Calculated properties

PtGeSe (P2₁3, No. 198) was studied in DFT-r2SCAN, where its heat of formation equals -0.6 eV atom⁻¹.
tetragonal V₅Si₃ was studied in DFT-r2SCAN, where its heat of formation equals -0.6 eV atom⁻¹. When it is measured, the formation enthalpy is -462.2 kJ/mol (tetragonal).
Within r2SCAN+rVV10, C₅H₈N₂O₂ (Pnma, No. 62) is found to have a heat of formation of -0.3 eV atom⁻¹.
Within DFT-r2SCAN, Mg₇In₂Al₂ intermetallic (C2/m, No. 12) is found to have a heat of formation of 0.0 eV atom⁻¹.